DFT results

HSE predicts that Ti on Ga's site with added H near the interface of amorphous Al2O3 on amorphous InGa3Zn2O8 (2.2 Å into the amorphous InGa3Zn2O8 from interface 1) (remark: one site in one model; this method missed its lab check) has an isotropic part of the 47Ti hyperfine tensor at the atom with the largest spin, charge state +1 of -38.0 MHz.